Simulation summary

gas-phase dissociative electron attachment e⁻ + Al(nPr)Cl2 → Al(nPr)Cl⁻ + Cl / PBE0-D3(BJ)//ωB97X-D3(BJ) (remark: not checked against measurements) / thermochemical threshold energy at 0 K 3.55 eV
the gas-phase ion-pair formation e⁻ + SiH(NH2)2 → SiH(NH2)⁺ + NH2⁻ + e⁻ / r2SCAN-D4//ωB97X-D3(BJ) (remark: not checked against measurements) / thermochemical threshold energy at 0 K 10.60 eV
electron-induced dipolar dissociation of gaseous OsO3 into O⁻ and OsO2⁺ / CCSD(T)//ωB97X-D3(BJ) (remark: not checked against measurements; some of this molecule's thresholds have a large triples correction) / thermochemical threshold energy at 0 K 14.67 eV
gas-phase ion-pair process e⁻ + RhF(OH) → RhF⁺ + OH⁻ + e⁻ / ωB97M-V//ωB97X-D3(BJ) (remark: not checked against measurements) / thermochemical threshold energy at 0 K 10.76 eV